Computed values

Compound  Case  Method  Remark  Result
reaction Ru(C2H5)Cp(CO)2* → Ru(C2H5)(CO)2* + (Cp)* on Ru(0001) precovered with 7.5 NH per nm²  simulation cell of 1.59 nm² in the surface plane  harmonic transition-state theory on optB88-vdW//rev-vdW-DF2  the same calculation in rev-vdW-DF2 missed its lab check on clean surfaces' barriers; may be too fast, as any rise to the separated fragments isn't counted  200 °C forward rate constant, log10(k/s⁻¹) -1.6; 300 °C forward rate constant, log10(k/s⁻¹) 1.3; 400 °C forward rate constant, log10(k/s⁻¹) 3.4; log10 of the reactive sticking probability at 300 °C, assuming no blocking by the layer -2.7
the reaction MoH2(EtCp)2* + H* → MoH2(EtCp)* + EtCpH* on Mo(110)  EtCpH: 1-ethylcyclopentadiene  harmonic transition-state theory on r2SCAN+rVV10//rev-vdW-DF2  the same calculation in rev-vdW-DF2 missed its lab check on barriers; a much lower path may exist; only an estimate, as no saddle converged  log10(kf/s⁻¹) at 200 °C, per site at unit coverages -14.4; log10(kf/s⁻¹) at 300 °C, per site at unit coverages -9.5; log10(kf/s⁻¹) at 400 °C, per site at unit coverages -6.1; 300 °C reverse rate constant per site at unit coverages, log10(k/s⁻¹) -5.5